| Crystal | Symmetry | Case | Theory | Remark | Result |
|---|---|---|---|---|---|
| Al,Gd-codoped polar orthorhombic (Pca2_1) HfO2 with Al on 3.12% and Gd on 3.12% of the cation sites and compensating vacancies on 1.56% of the O sites | - | stress-free, one quasi-random Hf30AlGdO63 cell, uniform polarization reversal with oxygen crossing the cation planes, through Pbcm | DFT-LDA | the same calculation in r2SCAN+rVV10 missed its lab check; real films switch at far lower fields | intrinsic Ec from the steepest slope of the path (forward) 16.7 MV/cm; Ec (intrinsic, max. path slope, backward) 16.2 MV/cm |
| amorphous In-Zn oxide (In:Zn = 1:3) | - | Zn atom (bonded to 4 O at 1.96 to 2.00 Å), defect-free, quenched sample 4 | HSE06 on r²SCAN geometries | such values missed their lab check; a learned potential made the glass | ⁶⁷Zn quadrupole coupling constant (C_Q) -13.5 MHz |
| 4H polytype of CaZrO3 | - | stress-free | r²SCAN+rVV10 | not checked against measurements; the 4H hexagonal cell's phonons weren't tested | energy relative to perovskite 599.3 meV per formula unit |
| MnP-type nickel monosilicide | Pnma, orthorhombic | r2SCAN structure, axes b < a < c | LAK + Boltzmann transport with a constant mean free path | the same calculation in r2SCAN missed its lab check | 295 K Hall concentration (unsigned, from the mean Hall coefficient) 7.09 ×10²² cm⁻³; μH/λ at 295 K (mean free path λ in nm) 0.695 cm²/(V s) |
| Si(100)-(2×1) with two Cl atoms per dimer, one at each end | - | Cl atom (bonded to Si of the surface; Cl-surface Si 2.08 Å) of reacted Cl2 (split into 2 × Cl (on Si)), coverage 0.85 per nm² | r²SCAN+rVV10 | other products may be lower | height h above the top non-H atom of the adsorbate-free slab 0.2 angstrom |
| clean W(110) | - | reaction Hf(NMe2)4 → C8H23HfN4* + H* (by C-H scission; Hf(NMe2)4 = tetrakis(dimethylamido)hafnium) at a full inhibitor layer of butanethiol (bound by BuSH → C4H9* + S* + ½ H2; 2.7 per nm²), less one molecule per cell,, 1.48 nm² cell | optB88-vdW//r²SCAN+rVV10 | not checked against measurements; an unconfirmed saddle | TS energy relative to separated reactants -0.72 eV; activation energy Ea referenced to the adsorbed state 0.62 eV; shift of the transition-state energy by the inhibitor, inhibited less uninhibited surface, each at its best site 2.21 eV |
| protolytic elimination of HCl from ZrCl4 + HCOOH to form Zr(HCOO)Cl3 in the gas phase | - | - | ωB97M-V//ωB97X-D3(BJ) | this method missed its lab check on transition metals' reaction enthalpies | ΔrH(298 K) -2.8 kJ/mol; ΔrG(100 °C, 1 bar) 0.3 kJ/mol; ΔrG(200 °C, 1 bar) 1.2 kJ/mol; ΔrG(300 °C, 1 bar) 2.0 kJ/mol; ΔrG(400 °C, 1 bar) 2.7 kJ/mol |
| gas-phase electron-impact dissociative ionization e + NbO2(OH) → NbO2⁺ + OH + 2e | - | - | B2GP-PLYP-D3(BJ)//ωB97X-D3(BJ) | not checked against measurements | thermodynamic threshold energy at 0 K 12.61 eV |